First-principles data

r2SCAN ΔSCF gives an O atom (neighbours Ga at 1.82 Å (which has 4 O), Zn at 1.96 Å (4 O), In at 2.05 Å (5 O); 3.49 Å from the defect) at an O vacancy holding one H (charge +1; as H on metal; the missing O was bonded to 1 Ga and 2 Zn; nearest metals Ga at 1.7 Å, Zn at 1.8 Å, Zn at 2.4 Å, Zn at 3.3 Å and Zn at 3.4 Å) in low-density non-crystalline InGaZnO4 (mass density 5.53 g/cm³) (remark: not checked against measurements; a learned potential made the glass; without the cell's charged background, about 0.2 eV higher per unit of positive charge) a ΔBE(O 1s) relative to the O mean in the defect-free film of -0.01 eV. PBEsol ΔSCF on r2SCAN+rVV10 geometries predicts that an O atom (in C4H8O; bonded to C, and to Si of the surface) of reacted butanal (turned into C5H11O (with CH3 from the slab, on Si)) on α-cristobalite SiO2(101) with 2.4 OSiMe3 and 2.4 OH per nm² (coverage 0.61 per nm²) (remark: not checked against measurements; one of several forms of this termination; other products may be lower) has a core-level O 1s binding-energy shift (relative to O bonded to C in gaseous butanal) of -1.73 eV. LAK ΔSCF on r2SCAN geometries predicts that an O atom (neighbours Zn at 2.00 Å (which has 4 O), Zn at 2.01 Å (4 O), In at 2.15 Å (6 O), Zn at 2.20 Å (5 O)) in amorphous In-Zn oxide (In:Zn = 2:1) (defect-free, quenched sample 2) (remark: not checked against measurements; a learned potential made the glass) has a ΔBE(O 1s) relative to the O mean in the defect-free film of -0.05 eV. r2SCAN ΔSCF on HSE06 geometries predicts that an O atom (bonded to 1 Si at 1.57 Å and 1 Hf at 1.95 Å with an angle of 165°; 2.6 Å from the defect's centre; 0.7 Å into the amorphous SiO2 from the interface) at an O vacancy (charge -2; 1.8 Å into the monoclinic HfO2 from the interface) in a stack of (001)-oriented monoclinic HfO2 on amorphous SiO2 (remark: atoms' shifts narrowly missed their lab check; one small model of the interface) has an E_B(O 1s, with defect) − E_B(O 1s, same atom without defect) of -0.59 eV. r2SCAN ΔSCF predicts that an O atom (neighbours Ga at 1.93 Å (which has 4 O), In at 2.16 Å (6 O), In at 2.18 Å (5 O), In at 2.41 Å (6 O)) in amorphous In-Ga-Zn-O (In:Ga:Zn = 2:3:1) (quenched, defect-free, sample ID 2) (remark: not checked against measurements; a learned potential made the glass) has a ΔBE(O 1s) relative to the O mean in the defect-free film of 0.09 eV.